First-principles data

TaVC (P3m1, #156) by r2SCAN => calculated density 10.92 g cm⁻³, decomposition energy ΔEd (compound minus competing phases) 58 meV/atom, cohesion energy 7.32 eV per atom, electronic DOS g(EF) 0.30 per eV per atom